In experiments on Ge3N4 (phase not stated), the formation enthalpy is -65.3 kJ/mol, or -0.0967 eV/atom (298 K).
Task: estimate the DFT (PBE) result for alpha-Ge3N4 (remark: doubtful: it includes the strain energy of another functional's geometry).
Answer: E_f 0.0 eV per atom